Calculated properties

Aurivillius-phase strontium bismuth tantalate (space group Cmc21), substitutional tungsten impurity at the strontium site (W_Sr) by DFT-HSE06 → minimum W–O interatomic distance in charge state +4 1.72 Å, magnitude of the W displacement from its lattice site for defect charge +4 0.72 Å, minimum W–O interatomic distance in charge state +3 1.73 Å, magnitude of the W displacement from its lattice site for defect charge +3 0.67 Å, minimum W–O interatomic distance in charge state +2 2.00 Å, magnitude of the W displacement from its lattice site for defect charge +2 0.96 Å